With r2SCAN+rVV10, we obtain for amorphous Si0.55Y0.36Ca0.09O1.73 (remark: a learned potential made the glass; this method failed its lab check; its conductivities tend to be low) a κ_AF(100 K) of 0.396 W/(m K), a κ_AF(150 K) of 0.524 W/(m K), a κ_AF(200 K) of 0.608 W/(m K), a κ_AF(250 K) of 0.666 W/(m K), a κ_AF(400 K) of 0.766 W/(m K) and a κ_AF(500 K) of 0.802 W/(m K). Calculations on amorphous Hf0.4Si0.34Al0.26OxNy (N/(N+O) = 0.5) with r2SCAN+rVV10 (remark: a learned potential made the glass; this method failed its lab check; its conductivities tend to be low) yield a κ_AF(100 K) of 0.321 W/(m K), a κ_AF(150 K) of 0.474 W/(m K), a κ_AF(200 K) of 0.597 W/(m K), a κ_AF(250 K) of 0.691 W/(m K), a κ_AF(400 K) of 0.859 W/(m K) and a κ_AF(500 K) of 0.917 W/(m K). Calculations on amorphous Sb15Se71Si14 with r2SCAN+rVV10 (remark: a learned potential made the glass; this method failed its lab check; its conductivities tend to be low) yield a κ_AF(600 K) of 0.132 W/(m K). With r2SCAN+rVV10, we obtain for amorphous Ga0.39Sn0.39Zn0.22O1.585 (remark: a learned potential made the glass; this method failed its lab check; its conductivities tend to be low) a κ_AF(600 K) of 0.952 W/(m K). With r2SCAN+rVV10, we obtain for amorphous Ta72Hf15Zr13 oxide (remark: a learned potential made the glass; this method failed its lab check; its conductivities tend to be low) a κ_AF(600 K) of 0.864 W/(m K). With r2SCAN+rVV10, we obtain for amorphous Zn51Si30W19 oxide (remark: a learned potential made the glass; this method failed its lab check; its conductivities tend to be low) a κ_AF(600 K) of 0.643 W/(m K). Calculations on amorphous Ga5Ge10Se85 with r2SCAN+rVV10 (remark: a learned potential made the glass; this method failed its lab check; its conductivities tend to be low) yield a κ_AF(600 K) of 0.135 W/(m K). Calculations on amorphous In0.6Sn0.4O1.7 with r2SCAN+rVV10 (remark: a learned potential made the glass; this method failed its lab check; its conductivities tend to be low) yield a κ_AF(100 K) of 0.447 W/(m K), a κ_AF(150 K) of 0.590 W/(m K), a κ_AF(200 K) of 0.690 W/(m K), a κ_AF(250 K) of 0.760 W/(m K), a κ_AF(400 K) of 0.867 W/(m K) and a κ_AF(500 K) of 0.899 W/(m K). With r2SCAN+rVV10, we obtain for amorphous Sn64Zr30Zn6 oxide (remark: a learned potential made the glass; this method failed its lab check; its conductivities tend to be low) a κ_AF(100 K) of 0.435 W/(m K), a κ_AF(150 K) of 0.599 W/(m K), a κ_AF(200 K) of 0.717 W/(m K), a κ_AF(250 K) of 0.800 W/(m K), a κ_AF(400 K) of 0.933 W/(m K) and a κ_AF(500 K) of 0.973 W/(m K). Calculations on amorphous Si0.58Sr0.35Ba0.07O1.58 with r2SCAN+rVV10 (remark: a learned potential made the glass; this method failed its lab check; its conductivities tend to be low) yield a κ_AF(600 K) of 0.648 W/(m K). With r2SCAN+rVV10, we obtain for amorphous Zr0.64Si0.36O2 (remark: a learned potential made the glass; this method failed its lab check; its conductivities tend to be low) a κ_AF(100 K) of 0.414 W/(m K), a κ_AF(150 K) of 0.579 W/(m K), a κ_AF(200 K) of 0.695 W/(m K), a κ_AF(250 K) of 0.779 W/(m K), a κ_AF(400 K) of 0.918 W/(m K) and a κ_AF(500 K) of 0.963 W/(m K). With r2SCAN+rVV10, we obtain for amorphous S18Sb53Se7Te22 (remark: a learned potential made the glass; this method failed its lab check; its conductivities tend to be low) a κ_AF(600 K) of 0.165 W/(m K). With r2SCAN+rVV10, we obtain for amorphous Sn0.51Zn0.22W0.2Ga0.07O1.945 (remark: a learned potential made the glass; this method failed its lab check; its conductivities tend to be low) a κ_AF(600 K) of 0.795 W/(m K). With r2SCAN+rVV10, we obtain for amorphous Si0.61Al0.15Mg0.13Zr0.11OxNy (N/(N+O) = 0.45) (remark: a learned potential made the glass; this method failed its lab check; its conductivities tend to be low) a κ_AF(600 K) of 1.33 W/(m K). With r2SCAN+rVV10, we obtain for amorphous Si55Y40B5 oxide (remark: a learned potential made the glass; this method failed its lab check; its conductivities tend to be low) a κ_AF(100 K) of 0.395 W/(m K), a κ_AF(150 K) of 0.523 W/(m K), a κ_AF(200 K) of 0.608 W/(m K), a κ_AF(250 K) of 0.668 W/(m K), a κ_AF(400 K) of 0.770 W/(m K) and a κ_AF(500 K) of 0.807 W/(m K). With r2SCAN+rVV10, we obtain for amorphous Zr79Hf21 oxide (remark: a learned potential made the glass; this method failed its lab check; its conductivities tend to be low) a κ_AF(600 K) of 1.14 W/(m K). With r2SCAN+rVV10, we obtain for amorphous Zr0.94Sc0.06O1.97 (remark: a learned potential made the glass; this method failed its lab check; its conductivities tend to be low) a κ_AF(600 K) of 1.23 W/(m K). Calculations on amorphous Sn0.54Zn0.46O1.54 with r2SCAN+rVV10 (remark: a learned potential made the glass; this method failed its lab check; its conductivities tend to be low) yield a κ_AF(600 K) of 0.940 W/(m K). With r2SCAN+rVV10, we obtain for amorphous Al0.58Mg0.21Ti0.21O1.5 (remark: a learned potential made the glass; this method failed its lab check; its conductivities tend to be low) a κ_AF(600 K) of 1.68 W/(m K). With r2SCAN+rVV10, we obtain for amorphous Al0.6Si0.4OxNy (N/(N+O) = 0.5) (remark: a learned potential made the glass; this method failed its lab check; its conductivities tend to be low) a κ_AF(100 K) of 0.519 W/(m K), a κ_AF(150 K) of 0.829 W/(m K), a κ_AF(200 K) of 1.07 W/(m K), a κ_AF(250 K) of 1.24 W/(m K), a κ_AF(400 K) of 1.54 W/(m K) and a κ_AF(500 K) of 1.64 W/(m K). Calculations on amorphous Ta0.7Si0.3O2.35 with r2SCAN+rVV10 (remark: a learned potential made the glass; this method failed its lab check; its conductivities tend to be low) yield a κ_AF(600 K) of 0.778 W/(m K). Calculations on amorphous Hf92Si8 oxynitride with 16% N with r2SCAN+rVV10 (remark: a learned potential made the glass; this method failed its lab check; its conductivities tend to be low) yield a κ_AF(600 K) of 0.963 W/(m K). With r2SCAN+rVV10, we obtain for amorphous Ge20S28Te52 (remark: a learned potential made the glass; this method failed its lab check; its conductivities tend to be low) a κ_AF(600 K) of 0.131 W/(m K). With r2SCAN+rVV10, we obtain for amorphous Ge22Sb18Se60 (remark: a learned potential made the glass; this method failed its lab check; its conductivities tend to be low) a κ_AF(600 K) of 0.158 W/(m K). With r2SCAN+rVV10, we obtain for amorphous Sc0.36Al0.35Hf0.29O1.645 (remark: a learned potential made the glass; this method failed its lab check; its conductivities tend to be low) a κ_AF(100 K) of 0.429 W/(m K), a κ_AF(150 K) of 0.643 W/(m K), a κ_AF(200 K) of 0.807 W/(m K), a κ_AF(250 K) of 0.925 W/(m K), a κ_AF(400 K) of 1.12 W/(m K) and a κ_AF(500 K) of 1.18 W/(m K). With r2SCAN+rVV10, we obtain for amorphous Nb0.53La0.47O2.03 (remark: a learned potential made the glass; this method failed its lab check; its conductivities tend to be low) a κ_AF(600 K) of 0.797 W/(m K). With r2SCAN+rVV10, we obtain for amorphous Hf0.59La0.24Al0.17O1.795 (remark: a learned potential made the glass; this method failed its lab check; its conductivities tend to be low) a κ_AF(100 K) of 0.393 W/(m K), a κ_AF(150 K) of 0.538 W/(m K), a κ_AF(200 K) of 0.647 W/(m K), a κ_AF(250 K) of 0.726 W/(m K), a κ_AF(400 K) of 0.853 W/(m K) and a κ_AF(500 K) of 0.892 W/(m K). Calculations on amorphous Ge5Se7Te88 with r2SCAN+rVV10 (remark: a learned potential made the glass; this method failed its lab check; its conductivities tend to be low) yield a κ_AF(100 K) of 0.139 W/(m K), a κ_AF(150 K) of 0.143 W/(m K), a κ_AF(200 K) of 0.145 W/(m K), a κ_AF(250 K) of 0.146 W/(m K), a κ_AF(400 K) of 0.147 W/(m K) and a κ_AF(500 K) of 0.147 W/(m K). Calculations on amorphous Zr0.67Ta0.33O2.165 with r2SCAN+rVV10 (remark: a learned potential made the glass; this method failed its lab check; its conductivities tend to be low) yield a κ_AF(100 K) of 0.438 W/(m K), a κ_AF(150 K) of 0.619 W/(m K), a κ_AF(200 K) of 0.752 W/(m K), a κ_AF(250 K) of 0.848 W/(m K), a κ_AF(400 K) of 1.00 W/(m K) and a κ_AF(500 K) of 1.05 W/(m K). Calculations on amorphous Hf0.62Al0.27Zr0.11O1.865 with r2SCAN+rVV10 (remark: a learned potential made the glass; this method failed its lab check; its conductivities tend to be low) yield a κ_AF(100 K) of 0.393 W/(m K), a κ_AF(150 K) of 0.564 W/(m K), a κ_AF(200 K) of 0.699 W/(m K), a κ_AF(250 K) of 0.800 W/(m K), a κ_AF(400 K) of 0.969 W/(m K) and a κ_AF(500 K) of 1.02 W/(m K). With r2SCAN+rVV10, we obtain for amorphous Sb59Sn6Se35 (remark: a learned potential made the glass; this method failed its lab check; its conductivities tend to be low) a κ_AF(100 K) of 0.162 W/(m K), a κ_AF(150 K) of 0.170 W/(m K), a κ_AF(200 K) of 0.173 W/(m K), a κ_AF(250 K) of 0.175 W/(m K), a κ_AF(400 K) of 0.176 W/(m K) and a κ_AF(500 K) of 0.177 W/(m K). Calculations on amorphous Ge12As7S81 with r2SCAN+rVV10 (remark: a learned potential made the glass; this method failed its lab check; its conductivities tend to be low) yield a κ_AF(600 K) of 0.171 W/(m K).